First-principles data

r²SCAN gives Te-site O (O_Te) in cubic ZnTe [#216] (charge q = 0, with off-site relaxation of O) a distance r(O–Zn) to the 3 nearest Zn atoms adjacent to O or to its site before relaxation of 1.95 Å, an O–Zn bond-stretching force constant k (3 closest Zn among the neighbours of O and of its original site) of 6.4 eV/Å², an oxygen–zinc separation for the 4th closest Zn in the combined coordination environment of O and its unrelaxed site of 3.67 Å and an O–Zn bond-stretching force constant (4th closest Zn atom among the neighbours of O and of its original site) of -0.5 eV/Å².